Computed values

formula, case, theory, result
gaseous Co(SiCl3)(acac), acac: acetylacetonate, ωB97M-V//ωB97X-D3(BJ), ground-state spin multiplicity 4
gaseous Pt(NH2)(acac)⁺, cation of: (acetylacetonato)(amido)platinum, ωB97M-V//ωB97X-D3(BJ), spin multiplicity of the ground state 2
gaseous CoCp(PF3)⁻, anion of: (cyclopentadienyl)(trifluorophosphine)cobalt, ωB97M-V//ωB97X-D3(BJ), spin multiplicity of the ground state 2
gaseous Ru(SiH2Cl)Cl3, -, ωB97M-V//ωB97X-D3(BJ), ground-state spin multiplicity 3